First-principles data

r2SCAN meta-GGA gives the (01-13) surface of CuZrS2 [P3m1] a surface energy of 0.43 J/m2.